{"compound": "orthorhombic perovskite GdGaO3", "method": "Meep, on r2SCAN with the gap of HSE06", "extinction ratio of the wire-grid polariser at a wavelength of 193 nm [dB]": 15.0, "wire-grid polarizer transmittance at 193 nm [%]": 36}
{"compound": "CdZn4O5", "space_group": "I-4m2, #119", "method": "r2SCAN", "λ (r2SCAN, electron doping of 0.1 e/atom)": 0.85, "ω_log (r2SCAN, electron doping of 0.1 e/atom) [meV]": 7.7, "superconducting critical temperature Tc at an electron doping of 0.1 per atom (anisotropic theory, r2SCAN) [K]": 6.2, "r2SCAN superconducting Tc for n-type doping of 0.1 electrons/atom [K]": 4.1}
{"compound": "Al4CO4", "space_group": "Cmc2_1, #36", "system": "temperature: 300, grain: 55", "method": "r2SCAN", "lattice thermal conductivity along [001] at 300 K obtained by solving the BTE with r2SCAN force constants [W/m-K]": 46.28}
{"compound": "SrPtO3", "space_group": "Cmcm, #63", "method": "HSE06", "theoretical minimum direct energy gap [eV]": 2.89, "density ρ [g cm⁻³]": 8.91, "decomposition energy (negative if stable) [meV/atom]": 21}